DFT results

PBEsol+D3(BJ) gives Cl6Cs2PbSn (space group P4/mmm) (remark: doubtful: it includes the strain energy of another functional's geometry) a mixing enthalpy with respect to Pm-3m CsPbCl3 and Pm-3m CsSnCl3 of 1.120 meV per atom.